Calculated properties

[DFT-r2SCAN] Sc15RuGe32 [Cm]: density = 5.90 g cm⁻³, decomposition energy ΔE_d (compound minus competing phases) = 56 meV atom⁻¹, cohesive energy per atom = 4.50 eV/atom, density of states at the Fermi level = 0.35 per eV per atom
[DFT-r2SCAN] Li6Pt2Cu [R-3m]: density = 6.86 g cm⁻³, decomposition energy ΔE_d (compound minus competing phases) = -1 meV atom⁻¹, cohesive energy per atom = 3.13 eV/atom, density of states at the Fermi level = 0.26 per eV per atom
[DFT-HSE06] Cs24Cr7VO28 [P1]: density = 4.68 g cm⁻³, decomposition energy ΔE_d (compound minus competing phases) = 11 meV atom⁻¹
[r2SCAN+rVV10] Sc3Ge [P42/n]: density = 3.96 g cm⁻³, decomposition energy ΔE_d (compound minus competing phases) = 43 meV atom⁻¹, cohesive energy per atom = 4.76 eV/atom, density of states at the Fermi level = 0.92 per eV per atom
[DFT-r2SCAN] Fe14GaSi [P4/mmm]: density = 7.63 g cm⁻³, decomposition energy ΔE_d (compound minus competing phases) = 64 meV atom⁻¹, cohesive energy per atom = 4.59 eV/atom, density of states at the Fermi level = 0.49 per eV per atom
[DFT-r2SCAN] Cs2Hf2O5 [C2/m]: density = 6.38 g cm⁻³, decomposition energy ΔE_d (compound minus competing phases) = 39 meV atom⁻¹, cohesive energy per atom = 6.17 eV/atom
[DFT-r2SCAN] Li6Ag5Cd [C2/m]: density = 6.01 g cm⁻³, decomposition energy ΔE_d (compound minus competing phases) = 10 meV atom⁻¹, cohesive energy per atom = 2.25 eV/atom, density of states at the Fermi level = 0.29 per eV per atom
[r2SCAN+rVV10] Ba8Pt5 [Amm2]: density = 7.78 g cm⁻³, decomposition energy ΔE_d (compound minus competing phases) = 29 meV atom⁻¹, cohesive energy per atom = 4.42 eV/atom, density of states at the Fermi level = 0.43 per eV per atom
[DFT-r2SCAN] Fe5Co2 [R-3m]: density = 8.19 g cm⁻³, decomposition energy ΔE_d (compound minus competing phases) = -2 meV atom⁻¹, cohesive energy per atom = 4.83 eV/atom, density of states at the Fermi level = 0.29 per eV per atom
[DFT-r2SCAN] Ca2Pt2Sb [C2/c]: density = 8.82 g cm⁻³, decomposition energy ΔE_d (compound minus competing phases) = 22 meV atom⁻¹, cohesive energy per atom = 4.69 eV/atom, density of states at the Fermi level = 0.39 per eV per atom
[r2SCAN+rVV10] Ba2CaAs2 [Cmcm]: density = 4.39 g cm⁻³, decomposition energy ΔE_d (compound minus competing phases) = 33 meV atom⁻¹, cohesive energy per atom = 3.91 eV/atom
[r2SCAN+rVV10] HgInGaS4 [I-4]: density = 5.02 g cm⁻³, decomposition energy ΔE_d (compound minus competing phases) = 28 meV atom⁻¹, cohesive energy per atom = 3.31 eV/atom
[r2SCAN+rVV10] Hf3SnO8 [P2]: density = 8.98 g cm⁻³, decomposition energy ΔE_d (compound minus competing phases) = 40 meV atom⁻¹, cohesive energy per atom = 7.21 eV/atom
[r2SCAN+rVV10] Ag2S3 [Fdd2]: density = 4.64 g cm⁻³, decomposition energy ΔE_d (compound minus competing phases) = 113 meV atom⁻¹, cohesive energy per atom = 3.10 eV/atom
[DFT-r2SCAN] CaIrF6 [R-3]: density = 4.81 g cm⁻³, decomposition energy ΔE_d (compound minus competing phases) = -63 meV atom⁻¹, cohesive energy per atom = 4.45 eV/atom
[r2SCAN+rVV10] Pr3AsBr3 [I4132]: density = 5.73 g cm⁻³, decomposition energy ΔE_d (compound minus competing phases) = -16 meV atom⁻¹, density of states at the Fermi level = 0.39 per eV per atom
[DFT-r2SCAN] FeAl (iron monoaluminide) [P4/mmm]: density = 5.38 g cm⁻³, decomposition energy ΔE_d (compound minus competing phases) = -11 meV atom⁻¹, cohesive energy per atom = 4.38 eV/atom, density of states at the Fermi level = 0.23 per eV per atom [expt.: FeAl (Pm-3m): density = 5.56 g/cm³]
[DFT-r2SCAN] Sc5SeS4 [R-3m]: density = 3.94 g cm⁻³, decomposition energy ΔE_d (compound minus competing phases) = 33 meV atom⁻¹, cohesive energy per atom = 5.50 eV/atom, density of states at the Fermi level = 0.59 per eV per atom
[r2SCAN+U] Tm2MnGe4O12 [Cmme]: density = 6.07 g cm⁻³, decomposition energy ΔE_d (compound minus competing phases) = 11 meV atom⁻¹
[DFT-r2SCAN] Na3CuCl4 [Pmn21]: density = 2.16 g cm⁻³, decomposition energy ΔE_d (compound minus competing phases) = 100 meV atom⁻¹, cohesive energy per atom = 3.16 eV/atom
[DFT-r2SCAN] rock-salt YN [Fm-3m]: density = 5.83 g cm⁻³, cohesive energy per atom = 6.41 eV/atom [expt.: density = 5.87 g/cm³ (cubic), cohesive energy = 1197 kJ/mol (heats of formation)]
[DFT-r2SCAN] BaCu2SnS4 [I222]: density = 4.33 g cm⁻³, decomposition energy ΔE_d (compound minus competing phases) = 36 meV atom⁻¹, cohesive energy per atom = 4.03 eV/atom [expt.: BaCu2SnS4 (trigonal, P31): density = 4.574 g/cm³ (single crystal, calculated from X-ray cell)]
[r2SCAN+rVV10] HfTi2N2 [Immm]: density = 8.22 g cm⁻³, decomposition energy ΔE_d (compound minus competing phases) = -14 meV atom⁻¹, cohesive energy per atom = 6.96 eV/atom, density of states at the Fermi level = 0.40 per eV per atom
[DFT-r2SCAN] BaSi7P10 [P1]: density = 2.88 g cm⁻³, decomposition energy ΔE_d (compound minus competing phases) = -41 meV atom⁻¹, cohesive energy per atom = 4.19 eV/atom
[DFT-r2SCAN] Sr6GeO8 [Fm-3m]: density = 4.80 g cm⁻³, decomposition energy ΔE_d (compound minus competing phases) = 143 meV atom⁻¹, cohesive energy per atom = 5.22 eV/atom
[DFT-r2SCAN] breithauptite (nickel antimonide) [P63/mmc]: density = 8.75 g cm⁻³, decomposition energy ΔE_d (compound minus competing phases) = -76 meV atom⁻¹, cohesive energy per atom = 3.85 eV/atom, density of states at the Fermi level = 0.43 per eV per atom [expt.: density = 8.23 g/cm³ (breithauptite, specific gravity)]
[DFT-r2SCAN] BaTi6O13 (barium hexatitanate) [P-1]: density = 4.56 g cm⁻³, decomposition energy ΔE_d (compound minus competing phases) = 1 meV atom⁻¹, cohesive energy per atom = 6.72 eV/atom
[DFT-r2SCAN] V54N [P4/mmm], no spin: density = 6.36 g cm⁻³, cohesive energy per atom = 4.73 eV/atom, density of states at the Fermi level = 1.526 per eV per atom
[DFT-r2SCAN] Zn12Ti23SiO60 [Cm], no spin: density = 3.78 g cm⁻³, cohesive energy per atom = 5.91 eV/atom
[DFT-PBEsol] BiSc3Te2 [Immm]: density = 6.63 g cm⁻³, decomposition energy ΔE_d (compound minus competing phases) = 43 meV atom⁻¹, density of states at the Fermi level = 0.61 per eV per atom
[DFT-r2SCAN] CsAg3S2 [C2/m]: density = 5.89 g cm⁻³, decomposition energy ΔE_d (compound minus competing phases) = 21 meV atom⁻¹, cohesive energy per atom = 3.04 eV/atom
[DFT-r2SCAN] half-Heusler MnAuSn: density = 9.64 g cm⁻³, decomposition energy ΔE_d (compound minus competing phases) = -28 meV atom⁻¹, cohesive energy per atom = 3.56 eV/atom, density of states at the Fermi level = 0.28 per eV per atom